DFT results

Formula & Space group & System & Method & Bond distance r_Be–O (bond with the largest elongation, shear strain 0%) [Å] & Bond distance r_Be–O (bond with the largest elongation, shear strain 1.4%) [Å] & Bond distance r_Be–O (bond with the largest elongation, shear strain 3.5%) [Å] & Bond distance r_Be–O (bond with the largest elongation, shear strain 7%) [Å] & Bond distance r_Be–O (bond with the largest elongation, shear strain 10.5%) [Å] & Bond distance r_Be–O (bond with the largest elongation, shear strain 14%) [Å] \\
\hline
BeO & P63mc & wurtzite structure, in shear on (10-10) along [-12-10], other stresses relaxed & DFT-r2SCAN & 1.645 & 1.649 & 1.656 & 1.669 & 1.682 & 1.696 \\